DFT results

- amorphous InGaZnO4 with a low mass density of 5.53 g cm⁻³, Ga atom (bonded to 4 O at 1.81 to 1.90 Å), defect-free, melt-quenched sample 4: r2SCAN with semicore states (remark: such values missed their lab check; a learned potential made the glass) gallium-71 quadrupolar coupling C_Q 17.0 MHz